According to r2SCAN, PrRu3B2 (space group P6/mmm) has a width of the hyperbolic region of 0.00 eV and an average imaginary part of the interband relative permittivity (800–2500 nm) of 46.
According to r2SCAN, Rb2BaPuF8 (space group I-4m2, no. 119) has a NN Pu–F separation of 2.28 Å, a NN Ba–F separation of 2.69 Å and a NN Rb–F separation of 2.77 Å.
At the r2SCAN level, HfPdGa2 (space group P4/mmm, no. 123) shows a volume per atom of 16.4 A^3/atom.
According to r2SCAN, Mo4Mn3 (space group P6/mmm, no. 191) has a CIELAB lightness L* of 82, a CIELAB a* (+ red, − green) of 1, a CIELAB b* (+ yellow, − blue) of 3 and a colour coordinate C* (CIELAB) of 3.
At the r2SCAN+rVV10 level, TaMo3Se2S6 (space group Pmm2, no. 25) shows an E_f of -0.98 eV/atom.
According to r2SCAN, AuSiF6 (space group P-1) has a calculated bandgap volume deformation potential α_V of -0.07 eV, a calculated volume deformation potential of the minimum direct band gap of -0.12 eV and a log-log slope of magnetic moment versus volume of 0.00.
According to r2SCAN, MoRu4Al3 (space group P4/mmm, no. 123) has an average QTAIM charge of Mo of 0.88 e, an average QTAIM charge of Ru of -1.74 e and an average QTAIM charge of Al of 2.03 e.
At the r2SCAN level, LaRu2RhGa4 (space group R-3m, no. 166) shows an average QTAIM charge of La of 1.50 e, an average QTAIM charge of Ru of -0.81 e, an average QTAIM charge of Rh of -0.66 e and an average QTAIM charge of Ga of 0.20 e.
At the r2SCAN+rVV10 level, SrPbSn2Br8 (space group P2/m, no. 10) shows an electron effective mass m_e* along the b direction of 0.31 m₀, an electron effective mass along a direction 3° from [001] of 0.91 m₀ and a m_e* (3° from a*) of 3.8 m₀.
At the r2SCAN level, Pd2Zn6Al (space group C2/m, no. 12) shows a worst-axis ρ_0λ of 12.1 ×10⁻¹⁶ Ω m².
According to r2SCAN, Sc2PdGa9 (space group P4/mmm, no. 123) has an unscreened Drude plasma energy of 5.04 eV, a minimum unscreened plasma energy over polarizations of 4.33 eV, a lowest plasmon energy ħω_pl of 14.35 eV, a plasmonic quality factor −ε_1/ε_2 at 633 nm of 0.39, an α_s (opaque sample) of 29 % and a daylight transmittance of a 10 nm film of 12 %.
At the r2SCAN level, Y3Fe2Ir4 (space group P-1) shows an electronic density of states at the Fermi level N(E_F) of 0.57 per eV per atom.